Computed values

rVV10 gives SICl (space group P1, triclinic) (cell parameters taken from SeICl) a frequency of the lowest Γ-point optical mode (negative values denote imaginary frequencies) of 29.18 cm-1.
HSE06+D3 gives trigonal Se (space group P3121) (-2.25% biaxial strain in the (10-10) plane, other dimensions held) an average nearest-neighbor distance ⟨dNN⟩ of 2.344 Å, a minimum distance from Se to its nearest neighbors of 2.343 Å and a longest Se–neighbour distance in the first coordination sphere of 2.344 Å.